First-principles data

Within CHGNet 0.3.0 (machine-learned potential), tetragonal NaCuSe (P4/nmm, #129) (under uniaxial strain of +2% in the [110] direction, other dimensions fixed) (remark: without LO-TO splitting) is found to have a highest zone-center phonon of 137 cm⁻¹.
Within DFT-PBE, rhombohedral ScIn₂GaO₆ (R3, #146) (remark: without LO-TO splitting) is found to have a highest zone-center phonon of 610 cm⁻¹.